Compound & Space group & Functional & Result \\
\hline
Al2B2PSbAs2 & P1 & r2SCAN & ΔE$_f$ -0.01 eV/atom \\
AlSc$_3$Te$_6$ & No. 148 & SevenNet-l3i5 (machine-learned potential) & K$_0$ 37 GPa \\